clean Cu(100), Cl atom (bonded to 4 Cu of the surface) of adsorbed atomic Cl, adsorption density 0.99 nm⁻² | r2SCAN ΔSCF on r2SCAN+rVV10 geometries (remark: not checked against measurements) | Cl 2p3/2 binding energy shift relative to Cl bonded to H in gas-phase HCl (work function of the adsorbate-free surface added) -4.11 eV | Cl 2p3/2 BE shift, initial-state part (adsorbate-free surface WF added, reference: Cl bonded to H in gas-phase HCl) 0.29 eV | electronic relaxation part of the work-function-corrected chlorine 2p3/2 XPS shift vs. Cl attached to H in HCl vapour (Φ of the adsorbate-free surface added) -4.40 eV
β-Si₃N₄ (0001) surface without adsorbates, Cl atom (in Cl2HSi; bonded to Si) of reacted SiHCl3 (split into Cl2HSi (on N and Si) and Cl (on Si)), adsorption density 0.67 nm⁻² | PBEsol ΔSCF on r2SCAN+rVV10 geometries (remark: not checked against measurements; the surface is metastable, as it has a lower form; other products may be lower) | Cl 2p3/2 core-electron binding energy shift (ΔCEBE) relative to Cl bound to Si in an isolated SiHCl₃ molecule -0.60 eV